Calculated properties

TPSS predicts that a Cl-on-S substitution (site 2 of 3) in ordered SnS<sub>1.75</sub>Se<sub>0.25</sub> (space group R3m) (1 out of 14) (remark: doubtful: it includes the strain energy of another functional's geometry) has an energy of substitution of -0.23 eV.